Calculated properties

Q: What does DFT-HSE06 give for the C_O-Ge_Al complex in α-Al2O3 (lowest formation energy configuration for each q) (remark: the supercell may bias an open shell's anisotropy; not checked against measurements)?
A: The lowest principal value of the elastic dipole (positive if it expands the crystal) (charge 0) is 7.2 eV, the middle principal value of the elastic dipole (positive if it expands the crystal) (charge 0) is 12.3 eV and the highest principal value of the elastic dipole (positive if it expands the crystal) (charge 0) is 14.1 eV.

Task: estimate the r²SCAN on r²SCAN+rVV10 geometries result for a surface Al atom (bonded to 3 N, and to O of the adsorbate; 1.7 Å below the adsorbate-free surface's top heavy atom) beside intact adsorbed MeOH on (0001) surface of AlN with three fluorine atoms for every four outermost aluminum atoms (surface coverage 1.00 nm⁻²) (remark: the slab has an unscreened polarization field; a bond of the surface opens).
Answer: Bader charge of Al (ground state) 2.43 e and Bader charge of Al (with the core hole, counting its charge) 2.74 e

Q: What does DD-r²SCAN give for a H_i center in rock-salt MgO (μ_tot(q = +1) = 0 μB, μ_tot(q = 0) = 1 μB) (remark: one charge is never the lowest (negative U); from an extrapolated curve; such values missed their lab check)?
A: The relaxation energy (charge 0, from the geometry of charge +1) is 3.25 eV.

Task: estimate the DFT-r2SCAN result for the 72 Ga atoms in Ga2O3 in the amorphous state (defect-free, melt-quenched sample 7) (remark: such values missed their lab check; a learned potential made the glass).
Answer: mean size of the quadrupole coupling C_Q of ⁷¹Ga (over all) 16.6 MHz, mean size of the quadrupole coupling C_Q of ⁷¹Ga (over the 37 bonded to 4 O) 16.6 MHz, mean size of the quadrupole coupling C_Q of ⁷¹Ga (over the 29 bonded to 5 O) 16.8 MHz and mean size of the quadrupole coupling C_Q of ⁷¹Ga (over the 6 bonded to 6 O) 15.6 MHz

Task: estimate the DFT-r2SCAN result for an O atom (bonded to 2 In, 1 Ga and 1 Zn at 1.86 to 2.23 Å) in amorphous oxide with a metal composition of In:Ga:Zn = 3:2:1 (defect-free, melt-quenched sample 4) (remark: such values missed their lab check; a learned potential made the glass).
Answer: quadrupole coupling C_Q of ¹⁷O -2.06 MHz and field-gradient asymmetry η 0.76

Q: What does HSE06 ΔSCF on r²SCAN geometries give for a hydroxyl's O at an O vacancy holding two H (charge +2) in amorphous oxide with a metal composition of In:Ga:Zn = 1:3:6 (remark: a learned potential made the glass; some sites aren't minima in HSE06; some sites include a lasting rearrangement of the glass)?
A: The scatter (1σ) of the core-level O 1s binding-energy shift (over 8 sites) is 0.44 eV.

Task: estimate the DD-PBE0 on HSE06 geometries result for the C_O-In_Hf complex in monoclinic HfO2 in P21/c, no. 14 (charge 0, spin 1/2, on the O site with 3 Hf at a mean 2.08 Å, about C1 symmetry, nucleus: O with 3 Hf at 2.05 to 2.10 Å, 2.82 Å from the atom with the most spin).
Answer: isotropic ¹⁷O hyperfine coupling a -8.54 MHz, axial ¹⁷O hyperfine coupling b (A∥ = a + 2b) -3.55 MHz, quadrupole coupling eQVzz/h of ¹⁷O -0.83 MHz and net spin on the atom (in its Voronoi cell) 0.022 electrons

Task: estimate the DFT-HSE06 result for an Ag_i center in monoclinic B4C in Cm, no. 8 (remark: a lower state may be missing; a charge may not be stable; the guest may have taken a host atom's site; this method missed its lab check on levels).
Answer: zero phonon line (hole capture at charge -2) 3.20 eV, relaxation energy (hole capture at charge -2) 1.17 eV, emission peak if radiative (hole capture at charge -2) 2.03 eV and emission width at 300 K (hole capture at charge -2) 0.61 eV

Task: estimate the r²SCAN+rVV10 result for the etch step *Ni + *I → NiI(g) (the Ni is an adatom, and takes I from the terrace) on Ni(111) bearing 1.2 terrace I per nm² (surface unit cell of 0.83 nm²).
Answer: Bader charge of the reacting I atom at the transition state -0.29 e

Q: What does HSE06 on r²SCAN geometries give for an In atom (bonded to 5 O; 3.39 Å from the defect) at an O vacancy with one H 3.6 Å away (charge -1; as H on metal; the missing O was bonded to 1 In and 3 Zn; the metals nearest to the vacant site are In at 2.0 Å, Zn at 2.1 Å, In at 2.4 Å, In at 2.6 Å and Zn at 3.1 Å) in amorphous In-Zn-O with In:Zn = 1:1 (remark: such values missed their lab check, which had only other elements; a learned potential made the glass; it may ionize in a larger cell; metals trap two of the electrons, and in HSE06 such forms are almost never as stable as charge +1)?
A: The quadrupole coupling C_Q of ¹¹⁵In is 255 MHz.

Task: estimate the r²SCAN+rVV10 result for the etch step F2(g) → 2 F (each on 1 Ge) (F2 breaking its F-F bond) on bare Ge(111), with adatoms and rest atoms (2×2) (1.66 nm² supercell) (remark: not checked against measurements; no saddle was found).
Answer: activation barrier (from the start of the path) 0.00 eV

Task: estimate the binary-encounter-Bethe (BEB) theory on G0W0 levels//ωB97X-D3(BJ) result for gaseous GeMe3(dmae) (name: (2-dimethylaminoethoxy)trimethylgermane) (remark: this method missed its lab check).
Answer: peak total electron-impact ionization cross section 29.4 Å²

Q: What does HSE06 on r²SCAN geometries give for an H atom (of a hydroxyl; nearest O at 0.969 and 2.46 Å; its O has Ga at 2.02 Å (which has 5 O), Ga at 2.04 Å (6 O), Ga at 2.23 Å (5 O)) at interstitial H (charge -1; as a hydroxyl; nearest metals Ga at 2.4 Å, Ga at 2.5 Å, In at 2.6 Å, Ga at 2.7 Å and In at 2.9 Å) in amorphous oxide with a metal composition of In:Ga:Zn = 2:3:1 (remark: such values missed their lab check, which had only other elements; a learned potential made the glass; it may ionize in a larger cell; metals trap two of the electrons, and in HSE06 such forms are almost never as stable as charge +1)?
A: The quadrupole coupling C_Q of ²H is 0.288 MHz and the field-gradient asymmetry η is 0.08.

Task: estimate the DFT-r2SCAN result for an O atom (bonded to 3 Ga; to 1 In and 2 Ga without the defect; 2.35 Å from the defect) at interstitial H (charge -1; as H on metal; nearest metals In at 1.9 Å, Ga at 1.9 Å, Zn at 2.6 Å, Ga at 2.8 Å and Zn at 3.1 Å) in amorphous In-Ga-Zn oxide (In:Ga:Zn = 1:4:1) (remark: not checked against measurements; a learned potential made the glass; usually not the lowest form at this charge; includes a lasting rearrangement of the glass; without the cell's charged background, about 0.2 eV higher per unit of positive charge; with the core hole its sign may differ).
Answer: initial-state O 1s binding-energy shift (relative to its element's mean in the defect-free film) 0.45 eV and initial-state O 1s binding-energy shift (relative to the same atom without the defect) -0.12 eV

Q: What does PBEsol with a finer k-mesh on r²SCAN+rVV10 geometries give for a shorted FeCAP made of (001)-oriented Pca21 Hf0.5Zr0.5O2 and Mo(110) electrodes (8 cation planes thick, ordered alloy, bcc Mo strained to fit the film, abrupt single-domain model, polarization counted from cubic fluorite, with Ta in place of the metal of the electrode's first plane at its top interface, at the top electrode) (remark: the same calculation in r2SCAN+rVV10 missed its lab check; includes any change in the interface's bonding)?
A: The change in the electron barrier on polarization switching (pointing away from the electrode minus toward it) is 0.07 eV.

Q: What does DFT-r2SCAN give for B on Si's site in beta-Si3N4 in P63/m (neutral, 1 unpaired electron)?
A: The distance from B to N (the nearest N) is 1.58 Å, the stretching force constant between B and N (the nearest N) is 6.5 eV/Å², the distance from B to N (the 2nd to 3rd nearest N) is 1.59 Å, the stretching force constant between B and N (the 2nd to 3rd nearest N) is 6.1 eV/Å², the distance from B to N (the 4th nearest N) is 1.72 Å and the stretching force constant between B and N (the 4th nearest N) is -0.7 eV/Å².

Q: What does DD-PBE0 on HSE06 geometries give for a vacancy of Si next to interstitial Li in diamond cubic Si in Fd-3m (charge +1, spin 1, about C3v symmetry, nucleus: Si with 4 Si at 2.35 to 2.36 Å, 5.78 Å from the atom with the most spin, mean of 6 alike)?
A: The net spin on the atom (in its Voronoi cell) is 0.015 electrons.

Task: estimate the binary-encounter-Bethe (BEB) theory on G0W0 levels//ωB97X-D3(BJ) result for gaseous SiPh(OMe)2 (name: dimethoxo(phenyl)silicon) (remark: not checked against measurements).
Answer: electron-impact ionization rate coefficient (Maxwellian electrons, kT = 2 eV) 1e-15 m³/s, electron-impact ionization rate coefficient (Maxwellian electrons, kT = 3 eV) 6.7e-15 m³/s, electron-impact ionization rate coefficient (Maxwellian electrons, kT = 5 eV) 3.9e-14 m³/s and electron-impact ionization rate coefficient (Maxwellian electrons, kT = 10 eV) 1.9e-13 m³/s

Task: estimate the RPBE//rev-vdW-DF2 result for the reaction Rh(EtCp)(cod)* → Rh(EtCp)* + cod* on Rh(111) precovered with 5.7 CO per nm² (1.57 nm² cell, cod: 1,5-cyclooctadiene) (remark: the barrier may be too high, as the path starts above the reactants' lowest state; DFT didn't follow the whole path).
Answer: activation barrier from the adsorbed reactant 2.45 eV

Q: What does RPBE//rev-vdW-DF2 give for CHOH adsorbed on Ir(211) precovered with 1.6 hfac per nm² (1.82 nm² cell, hfac: hexafluoroacetylacetonate) (remark: the same calculation in rev-vdW-DF2 missed its lab check on clean surfaces)?
A: The formation energy (against CH4(g), H2O(g) and H2(g)) is 1.07 eV.

Task: estimate the ωB97M-V/SMD//B3LYP-D4 with 12 explicit outer waters and a learned potential's vibrations result for the aqueous conversion of [Zr(C4H4O5)(OH)2(H2O)2] (pentagonal bipyramidal, singlet, ligand bound by 1 alcohol OH and 2 carboxyl O, protonated at coordinated alcohol O) to [Zr(C4H5O5)(OH)3(H2O)] (octahedral, singlet, ligand bound by 1 alcohol OH and 1 carboxyl O, protonated at carboxyl O and coordinated alcohol O) (balanced by liquid water; ligand, in any protonation state: L-malate) (remark: not checked against measurements; unsure by about 10 kJ/mol).
Answer: standard Gibbs energy change at 25 °C 21.0 kJ/mol

Task: estimate the rev-vdW-DF2 result for a single Ga-for-Si substitution 1.9 Å under the mixed Co–Si termination of CoSi2(110).
Answer: height of Ga above the clean surface's top atoms -1.87 Å, displacement of Ga from the lattice site 0.01 Å, distance from Ga to the nearest Co 2.40 Å, distance from Ga to the nearest Si 2.61 Å, Bader charge of Ga 0.43 e and largest displacement of a host atom 0.11 Å

Task: estimate the DFT-r2SCAN result for a freestanding 1.28 nm thick membrane with (0001) surface orientation, made of hexagonal WC in P-6m2, no. 187 (9 atomic layers, W-terminated on both sides, ordered H adlayer of 6.8 atoms/nm² on the top surface).
Answer: relaxed interlayer spacing (layers 1 and 2 from the top) 1.358 Å, relaxed interlayer spacing (layers 2 and 3 from the top) 1.443 Å and relaxed interlayer spacing (layers 3 and 4 from the top) 1.408 Å

Q: What does TASK on r²SCAN+rVV10 geometries give for Re-doped 2H-WSe2 (P63/mmc) with 3.12% of W sites substituted (5.0×10²⁰ cm⁻³) (bulk van der Waals crystal, ordered neutral dopants, lattice fixed at undoped-host r2SCAN+rVV10 values, mm2 (C2v) site, without spin-orbit coupling) (remark: not checked against measurements; another form is close in energy, and other methods may prefer it)?
A: The calculated mean energy of the majority-spin Re d level in the gap (above the valence band edge) is 0.93 eV, the calculated bottom of the majority-spin Re d level in the gap (above the valence band edge) is 0.86 eV, the calculated top of the majority-spin Re d level in the gap (above the valence band edge) is 0.99 eV, the filling of the majority-spin Re d level in the gap is 100 % and the share on Re of the majority-spin Re d level in the gap is 33 %.

Q: What does r²SCAN-D4//ωB97X-D3(BJ) give for the gas-phase dissociative electron attachment e⁻ + TeMe(OtBu) → TeMe⁻ + OtBu (remark: not checked against measurements)?
A: The thermochemical threshold energy at 0 K is 0.42 eV.

Q: What does r²SCAN+rVV10//rev-vdW-DF2 give for SiH3CH3* scission to SiH2CH3* + H* on Si-terminated IrSi (011) (axis convention b < a < c) precovered by 5.1 F nm⁻² (1.57 nm² surface supercell) (remark: the same calculation in rev-vdW-DF2 missed its lab check on clean surfaces' barriers; the clean surface's value is doubtful)?
A: The energy of the transition state less that on the clean surface, both relative to the gas is -0.35 eV.

Task: estimate the DFT-r2SCAN result for O_i diffusion in tetragonal Nb4N3 in I4/mmm, no. 139 (at rest O takes a site of N and pushes that atom out, at the highest saddle for diffusion within the (001) plane, O next to 6 Nb, host N displaced off the lattice sites).
Answer: Bader charge of O -1.38 e and Bader volume of O 9.9 Å³

Task: estimate the ωB97M-V/C-PCM//B3LYP-D4 result for the oxidation by aqueous H2O2 plus HF of the Si-Si back bond of SiH(OH)-Si on an edge of an H-capped Si10 cluster ((100) model) (3 extra waters included explicitly, relative to the preassociated etchant at 1 M, multistep oxidation path) (remark: this method missed its lab check; the change with temperature is unreliable).
Answer: log10 of the Eyring rate per bond in s⁻¹ (80 °C, 1 mol/L of preassociated etchant) 0.3

Q: What does RPBE//rev-vdW-DF2 give for the reaction SiH2I2* → SiHI2* + H* on Co/Si-terminated CoSi(100) precovered with 2.6 acac per nm² (1.56 nm² cell, acac: acetylacetonate) (remark: not checked against measurements; it may split as it lands)?
A: The reaction energy (each species adsorbed separately) is 0.02 eV.

Task: estimate the r²SCAN+rVV10 result for the band of the Mo-O stretch of O bonded to Mo and W (one mode per cell) at the reacting site after the step MoOCl4 → MoOCl3* + Cl* on bare (110)-oriented W (1.1 nm² supercell) (remark: such values missed their lab check in r2SCAN+rVV10; the product may have lower forms).
Answer: harmonic wavenumber 468 cm-1

Q: What does LAK on r²SCAN geometries give for a Zn atom (bonded to 4 O; 3.92 Å from the defect) at an O vacancy holding one H (charge -1; as H on metal; the missing O was bonded to 3 In and 1 Zn; nearest metals In at 1.7 Å, Zn at 1.7 Å, In at 2.1 Å, In at 2.5 Å and Ga at 3.6 Å) in InGaZnO4 in the amorphous state (remark: such values missed their lab check; a learned potential made the glass; it may ionize in a larger cell; metals trap two of the electrons, and in HSE06 such forms are almost never as stable as charge +1)?
A: The quadrupole coupling C_Q of ⁶⁷Zn is 19.7 MHz.

Q: What does harmonic transition-state theory on r²SCAN+rVV10//rev-vdW-DF2 give for the reaction Ru(chd)(CO)3* → Ru(CO)3* + chd* on Ru(0001) precovered with 7.5 CO per nm² (1.59 nm² cell, chd: 1,3-cyclohexadiene) (remark: the same calculation in rev-vdW-DF2 missed its lab check on clean surfaces' barriers; the barrier may be too high, as the path starts above the reactants' lowest state; the path may rise further; only an estimate, as no saddle converged; may be too fast, as any rise to the separated fragments isn't counted)?
A: The log10 of the forward rate constant in s⁻¹ (200 °C) is -13.8, the log10 of the forward rate constant in s⁻¹ (300 °C) is -9.0, the log10 of the forward rate constant in s⁻¹ (400 °C) is -5.6 and the log10 of the reaction probability per collision from the gas (300 °C, if the layer doesn't block it) is 0.0.